Simulation summary

* 4H-SiC in P63mc, Zn on Si's site, 4H polytype, charge 0, spin 1, on the hexagonal site of Si, about Cs symmetry, nucleus: C with 4 Si at 1.89 to 1.90 Å, 2.95 Å from the atom with the most spin: HSE06 A_iso(¹³C) 6.19 MHz, dipolar ¹³C hyperfine coupling constant T (A∥ = a_iso + 2T) 2.78 MHz, net spin within the atom's Voronoi cell 0.050 electrons, s-orbital spin population in the atom's PAW sphere 0.003 electrons, atomic p spin population ρp (PAW sphere) 0.029 electrons
* BO/Rh(211): r2SCAN+rVV10//rev-vdW-DF2 (remark: the same calculation in rev-vdW-DF2 missed its lab check; the slab's lower magnetic state isn't used) energy of formation from BH3(g), H2O(g) and H2(g) -3.08 eV